DFT results

[PET-OMAD-S (machine-learned potential)] ordered Sc0.5In0.5N (space group No. 26): lowest zone-center optical phonon frequency (negative if imaginary) = 77.34 1/cm
[PET-OMat-S+D3(BJ) (machine-learned potential)] Sr2SeBr2 (space group No. 166): lowest zone-center optical phonon frequency (negative if imaginary) = 57.08 1/cm
[rVV10] ordered Hf0.5Zr0.5STe (space group No. 8): lowest zone-center optical phonon frequency (negative if imaginary) = 59.50 1/cm
[SevenNet-0 (machine-learned potential)] Sn2Si3C4Ge (space group Imm2): lowest zone-center optical phonon frequency (negative if imaginary) = 72.64 1/cm
[PET-OMat-S (machine-learned potential)] LaFeCN (space group P4/nmm): lowest zone-center optical phonon frequency (negative if imaginary) = 97.36 1/cm
[GGA-PBEsol] YRu2GeSi (space group I4mm): lowest zone-center optical phonon frequency (negative if imaginary) = 129.3 1/cm
[PET-OMat-S (machine-learned potential)] ordered Hf0.5Ti0.5MoN2 (space group No. 12): lowest zone-center optical phonon frequency (negative if imaginary) = 129.3 1/cm
[GGA-PBEsol] InMgCa3 (space group No. 63): lowest zone-center optical phonon frequency (negative if imaginary) = 42.06 1/cm
[MACE-MPA-0 (machine-learned potential)] NiIrBaSi2 (space group No. 119): lowest zone-center optical phonon frequency (negative if imaginary) = 82.42 1/cm
[PET-OMAD-S (machine-learned potential)] WTaN (space group No. 156): lowest zone-center optical phonon frequency (negative if imaginary) = 79.02 1/cm
[GGA-PBEsol] AlFrPo2 (space group No. 15): lowest zone-center optical phonon frequency (negative if imaginary) = 19.97 1/cm, mean electronic dielectric constant ε∞ = 6.409, direction-averaged n(0) = 2.532
[r²SCAN] NiPdPt3Fe5 (space group No. 99): lowest zone-center optical phonon frequency (negative if imaginary) = 43.03 1/cm
[PET-MAD-S 1.6 (machine-learned potential)] SrBa2S3 (space group No. 71): lowest zone-center optical phonon frequency (negative if imaginary) = 79.94 1/cm
[GGA-PBEsol] ScIrGa (space group Pnma): lowest zone-center optical phonon frequency (negative if imaginary) = 45.21 1/cm
[PET-OMat-S+D3(BJ) (machine-learned potential)] Mo2WS3Te3 (space group No. 8): lowest zone-center optical phonon frequency (negative if imaginary) = 89.95 1/cm
[SevenNet-0 (machine-learned potential)] Al5WTi6 (space group No. 65): lowest zone-center optical phonon frequency (negative if imaginary) = 71.78 1/cm
[r²SCAN] GaAu2Mn (space group No. 225): lowest zone-center optical phonon frequency (negative if imaginary) = 75.30 1/cm
[MACE-MPA-0 (machine-learned potential)] Sc5As4Se (space group No. 71): lowest zone-center optical phonon frequency (negative if imaginary) = 84.29 1/cm
[MACE-MPA-0 (machine-learned potential)] Al5Pd2Zr (space group No. 139): lowest zone-center optical phonon frequency (negative if imaginary) = 114.1 1/cm
[PET-OMat-S (machine-learned potential)] ordered RuGe0.25Si0.75 (space group No. 123): lowest zone-center optical phonon frequency (negative if imaginary) = 68.99 1/cm
[PET-MAD-S 1.6 (machine-learned potential)] ordered Mg0.25Hg0.75S0.75Se0.25 (space group No. 160): lowest zone-center optical phonon frequency (negative if imaginary) = 21.39 1/cm
[GGA-PBEsol] NiGeO3 (space group No. 148): lowest zone-center optical phonon frequency (negative if imaginary) = 172.2 1/cm
[GGA-PBEsol] Al4Pt2Rh (space group No. 166): lowest zone-center optical phonon frequency (negative if imaginary) = 88.80 1/cm
[EAM (force field)] NiPtCo4 (space group No. 191): lowest zone-center optical phonon frequency (negative if imaginary) = -92.58 1/cm
[GGA-PBEsol] Ni2Zr3Ge4 (space group C2/m): lowest zone-center optical phonon frequency (negative if imaginary) = 64.35 1/cm
[PET-OMat-S (machine-learned potential)] SnAuNi2 (space group No. 139): lowest zone-center optical phonon frequency (negative if imaginary) = 27.87 1/cm
[PET-MAD-S 1.6 (machine-learned potential)] Zn3Sr2 (space group No. 64): lowest zone-center optical phonon frequency (negative if imaginary) = 24.93 1/cm
[MACE-MPA-0 (machine-learned potential)] ordered Rb0.5K0.5CdAs (space group No. 164): lowest zone-center optical phonon frequency (negative if imaginary) = 35.92 1/cm
[GGA-PBEsol] InGa3Al2N6 (space group P31m): lowest zone-center optical phonon frequency (negative if imaginary) = 131.8 1/cm
[SevenNet-0 (machine-learned potential)] SrMg2P2O8 (space group P-3): lowest zone-center optical phonon frequency (negative if imaginary) = 84.10 1/cm
[GGA-PBEsol] Al3Cu2Ru (space group No. 123): lowest zone-center optical phonon frequency (negative if imaginary) = 121.8 1/cm
[GGA-PBEsol] Ni5ZrB2 (space group No. 71): lowest zone-center optical phonon frequency (negative if imaginary) = 131.5 1/cm